{"formula": "bare TiN(100) surface", "case": "surface Ti atom (bonded to 5 N, and to Cl of the adsorbate; 0.1 Å below the adsorbate-free surface's top heavy atom; one of 3 alike) beside reacted SiCl4 (split into Cl3Si (on Ti) and Cl (on Ti)), adsorbate coverage of 0.86 per nm²", "xc": "r2SCAN ΔSCF on r2SCAN+rVV10 geometries", "remark": "its lab check passed, but had no case like this; its calibration, in a metal, may not carry over; other products may be lower", "BE(Ti 2p3/2) relative to the Fermi edge with single-line experimental calibration [eV]": 454.96}
{"formula": "pristine C54 TiSi2(001)", "case": "surface Ti atom (bonded to H and 8 Si; level with the adsorbate-free surface's top heavy atom) beside reacted Ta(NtBu)(NEt2)3 (split into C12H29N3Ta (on Si and Ti) and C4H10N (on Si and Ti)), adsorbate coverage of 0.64 per nm²", "xc": "r2SCAN ΔSCF on r2SCAN+rVV10 geometries", "remark": "its lab check passed, but had no case like this; the thin slab distorts; the surface is metastable, as it has a lower form; its calibration, in a metal, may not carry over; other products may be lower", "BE(Ti 2p3/2) relative to the Fermi edge with single-line experimental calibration [eV]": 453.80}
{"formula": "bare anatase-phase TiO2 (101) substrate", "case": "surface Ti atom (bonded to 5 O, and to Cl of the adsorbate; 0.7 Å below the adsorbate-free surface's top heavy atom) beside intact adsorbed MoO2Cl2, adsorbate coverage of 0.86 per nm²", "xc": "HSE06 ΔSCF on r2SCAN+rVV10 geometries", "remark": "its lab check passed, but had no case like this; partly dissociated, with a bond stretched by over 18%; its calibration, in a metal, may not carry over; less sure for a transition metal in a compound", "Ti 2p3/2 BE (vs. E_vac of the adsorbate-free surface, one-point calibration to experiment) [eV]": 463.83}
{"formula": "amorphous HfO2 capacitor with TiN(001) electrodes", "case": "Ti atom (bonded to 5 N at 2.03 to 2.12 Å; 2.2 Å from the defect's centre; 2.1 Å into the electrode from the electrode's outer plane) at an N vacancy (4.2 Å into the electrode from the electrode's outer plane) in a stack", "xc": "r2SCAN ΔSCF", "remark": "atoms' shifts narrowly missed their lab check; one small model of the interface; the stack has a lower, rebuilt form", "Ti 2p3/2 XPS peak position in binding energy (EF = 0, calibrated to one measured peak) [eV]": 454.80, "Ti 2p core-level shift (CLS) referenced to the mean binding energy within the electrode in the absence of the defect [eV]": -0.38}